DFT results

RPBE on r2SCAN geometries predicts that Cd solute in RhAl (Pm3̄m, no. 221) (Δμ_i ≤ 0 and vacancy E_f ≥ 0 as the only bounds on the rich limits, no limits from other compounds) (remark: the same calculation in r2SCAN missed its lab check; may not be converged with the cell's size; this route is in doubt) has a Rh-rich equilibrium activation enthalpy of diffusion via V_Rh, with its most stable site as the zero of energy of 7.86 eV and an activation energy for Rh-vacancy-mediated diffusion at equilibrium under Al-rich conditions, referenced to the most stable site of 3.10 eV.